First-principles data

When a Zn atom (neighbours O at 1.82, 1.89 and 1.89 Å; nearest metal Zn at 2.71 Å; 2.44 Å from the defect) at an O vacancy (charge +2; the missing O was bonded to 4 Zn; nearest metals Zn at 2.1 Å, Zn at 2.3 Å, Zn at 2.3 Å, Zn at 2.4 Å and Zn at 2.9 Å) in amorphous GaZnO_x (Ga/Zn = 1/5) is calculated with DFT-r2SCAN (remark: such values missed their lab check; a learned potential made the glass), the quadrupole coupling C_Q of ⁶⁷Zn is 57.4 MHz and the field-gradient asymmetry η is 0.40.
When a Zn atom (bonded to 4 O; 3.74 Å from the defect) at interstitial H (charge -1; as a hydroxyl; nearest metals Ga at 2.2 Å, Ga at 2.3 Å, Ga at 2.6 Å, Zn at 2.7 Å and Ga at 2.8 Å) in amorphous InGaZnO4 (cooled at 270 K/ps) is calculated with DFT-r2SCAN (remark: such values missed their lab check; a learned potential made the glass; metals trap two of the electrons, and in HSE06 such forms are almost never as stable as charge +1; includes a lasting rearrangement of the glass), the quadrupole coupling C_Q of ⁶⁷Zn is 13.3 MHz and the field-gradient asymmetry η is 0.45.
When a Zn atom (bonded to 4 O; 3.73 Å from the defect) at an O vacancy holding two H (charge +2; as one H on metal and a hydroxyl; the missing O was bonded to 3 In and 1 Zn; nearest metals Zn at 1.9 Å, In at 2.2 Å, In at 2.2 Å, In at 2.7 Å and Zn at 3.3 Å) in amorphous In-Zn oxide (In:Zn = 1:1) is calculated with LAK on r2SCAN geometries (remark: such values missed their lab check; a learned potential made the glass; the structure isn't a minimum in HSE06), the quadrupole coupling C_Q of ⁶⁷Zn is 20.9 MHz.
When a Zn atom (bonded to 5 O; 3.41 Å from the defect) at an O vacancy (charge +2; the missing O was bonded to 2 In and 2 Ga; nearest metals Ga at 2.3 Å, In at 2.3 Å, Ga at 2.6 Å, In at 2.6 Å and In at 3.4 Å) in non-crystalline In–Ga–Zn oxide with [In]:[Ga]:[Zn] = 4:2:3 is calculated with DFT-r2SCAN (remark: such values missed their lab check; a learned potential made the glass), the quadrupole coupling C_Q of ⁶⁷Zn is 16.4 MHz and the field-gradient asymmetry η is 0.41.
When a Zn atom (bonded to 4 O; 3.85 Å from the defect) at an O vacancy holding two H (charge 0; as two H on metals; the missing O was bonded to 1 In and 3 Zn; nearest metals Zn at 1.9 Å, Zn at 2.1 Å, Zn at 2.2 Å, In at 2.3 Å and Zn at 3.0 Å) in amorphous In-Zn oxide (In:Zn = 1:3) is calculated with LAK on r2SCAN geometries (remark: such values missed their lab check; a learned potential made the glass), the quadrupole coupling C_Q of ⁶⁷Zn is 25.5 MHz.
When a Zn atom (bonded to 4 O at 1.92 to 2.02 Å) in amorphous In-Ga-Zn oxide (In:Ga:Zn = 3:1:2) (defect-free, quenched sample 3) is calculated with r2SCAN with semicore states (remark: such values missed their lab check; a learned potential made the glass), the quadrupole coupling C_Q of ⁶⁷Zn is 20.8 MHz.
We ran DFT-r2SCAN on a Zn atom (bonded to 4 O; 3.64 Å from the defect) at an O vacancy holding one H (charge +1; as H on metal; the missing O was bonded to 3 In and 1 Zn; nearest metals Zn at 1.9 Å, In at 2.2 Å, In at 2.3 Å, In at 2.7 Å and Zn at 3.6 Å) in non-crystalline In–Ga–Zn oxide with [In]:[Ga]:[Zn] = 1:1:2 (remark: such values missed their lab check; a learned potential made the glass; includes a lasting rearrangement of the glass) and found that its quadrupole coupling C_Q of ⁶⁷Zn is 38.8 MHz and its field-gradient asymmetry η is 0.83.
When a Zn atom (bonded to 4 O; 3.99 Å from the defect) at interstitial H (charge -1; as a hydroxyl; nearest metals In at 2.6 Å, Zn at 2.6 Å, In at 2.6 Å, In at 2.6 Å and Zn at 2.7 Å) in non-crystalline In–Ga–Zn oxide with [In]:[Ga]:[Zn] = 2:1:1 is calculated with LAK on r2SCAN geometries (remark: such values missed their lab check; a learned potential made the glass; it may ionize in a larger cell; metals trap two of the electrons, and in HSE06 such forms are almost never as stable as charge +1), the quadrupole coupling C_Q of ⁶⁷Zn is 25.8 MHz.
We ran DFT-r2SCAN on a Zn atom (bonded to 3 O and 1 H; to 4 O without the defect; 1.71 Å from the defect) at an O vacancy holding two H (charge 0; as two H on metals; the missing O was bonded to 2 Ga and 1 Zn; nearest metals Ga at 1.7 Å, Zn at 2.0 Å, Ga at 2.0 Å, Ga at 3.1 Å and In at 3.4 Å) in non-crystalline In–Ga–Zn oxide with [In]:[Ga]:[Zn] = 1:3:2 (remark: such values missed their lab check; a learned potential made the glass) and found that its quadrupole coupling C_Q of ⁶⁷Zn is 20.2 MHz and its field-gradient asymmetry η is 0.73.
When a Zn atom (bonded to 4 O; 2.10 Å from the defect) at an O vacancy holding one H (charge -1; as H on metal; the missing O was bonded to 4 Zn; nearest metals Zn at 1.6 Å, Zn at 1.8 Å, Zn at 1.9 Å, Zn at 2.1 Å and Zn at 2.9 Å) in amorphous GaZnO_x (Ga/Zn = 1/2) is calculated with LAK on r2SCAN geometries (remark: such values missed their lab check; a learned potential made the glass; it may ionize in a larger cell; metals trap two of the electrons, and in HSE06 such forms are almost never as stable as charge +1), the quadrupole coupling C_Q of ⁶⁷Zn is -19.9 MHz.
We ran LAK on r2SCAN geometries on a Zn atom (bonded to 4 O; 2.82 Å from the defect) at interstitial H (charge +1; as a hydroxyl; nearest metals Zn at 2.6 Å, Ga at 2.7 Å, Zn at 2.8 Å, Zn at 2.8 Å and In at 2.9 Å) in non-crystalline In–Ga–Zn oxide with [In]:[Ga]:[Zn] = 5:1:6 (remark: such values missed their lab check; a learned potential made the glass) and found that its quadrupole coupling C_Q of ⁶⁷Zn is 15.6 MHz.
We ran HSE06 on r2SCAN geometries on a Zn atom (bonded to 4 O; 2.18 Å from the defect) at an O vacancy holding one H (charge +1; as H on metal; the missing O was bonded to 2 In, 1 Ga and 1 Zn; nearest metals In at 1.8 Å, Zn at 2.2 Å, Ga at 2.2 Å, In at 2.5 Å and Zn at 3.4 Å) in non-crystalline In–Ga–Zn oxide with [In]:[Ga]:[Zn] = 1:3:6 (remark: such values missed their lab check; a learned potential made the glass; includes a lasting rearrangement of the glass) and found that its quadrupole coupling C_Q of ⁶⁷Zn is 25.5 MHz.